First-principles data

## Sc3Zn4Al2 intermetallic (space group #12), (010) surface plane, d_slab = 8.6 Å
BEEF-vdW results
electronic DOS in a window of about ±0.2 eV centered on the Fermi energy: 0.939 states/eV per atom

## barium nickel germanide BaNi2Ge (space group #194), (10-10) surface plane, d_slab = 10.7 Å
LDA results
remark: doubtful
electronic DOS in a window of about ±0.2 eV centered on the Fermi energy: 0.782 states/eV per atom

## Ca4Mg (space group I4/m), (110) surface, 6.8 Å film
rev-vdW-DF2 results
electronic DOS in a window of about ±0.2 eV centered on the Fermi energy: 1.340 states/eV per atom

## Mg3Ag2Ga9 (space group C2/m), (100) surface, 12.0 Å film
PBEsol results
remark: doubtful
electronic DOS in a window of about ±0.2 eV centered on the Fermi energy: 0.346 states/eV per atom

## AuIn3 intermetallic (space group #59), (001) surface plane, d_slab = 18.1 Å
PBEsol results
remark: doubtful
electronic DOS in a window of about ±0.2 eV centered on the Fermi energy: 0.382 states/eV per atom

## yttrium gold aluminum germanide Y3AuAl3Ge2 (space group #189), (10-10) surface plane, d_slab = 12.1 Å
PBEsol results
remark: doubtful
electronic DOS in a window of about ±0.2 eV centered on the Fermi energy: 0.463 states/eV per atom

## RhNi3 intermetallic (space group #139)
PBEsol results
electronic DOS in a window of about ±0.2 eV centered on the Fermi energy: 1.426 states/eV per atom
Fermi velocity averaged over the Fermi surface: 2.387 10⁵ m/s
electron spin polarization in an energy window around E_F: -36.93 %
G_VRH: 110.5 GPa
modulus of elasticity (Hill average): 286.9 GPa
C11: 326.4 GPa

## (110) TaWGe2Si2 surface (space group #123), d_slab = 9.3 Å
HSE12s+SOC results
electronic DOS in a window of about ±0.2 eV centered on the Fermi energy: 0.494 states/eV per atom